## ordered Cs₀.₅Rb₀.₅SrCl₃ [Amm2], under biaxial strain of +1% in the (001) plane
HSE06@PBE results
calculated band gap: 6.59 eV

## Ag₂F₆Li [P321]
DFT (PBEsol) results
formation energy: -1.47 eV/atom

## silver diphosphide [P2₁/c]
optB88-vdW results
calculated band gap: 0.64 eV

## SeTeZr, sheet, ε_yy = +2%, other strain components zero, y in-plane and ⊥ shortest lattice vector
DFT (PBEsol) results
calculated band gap: 0.00 eV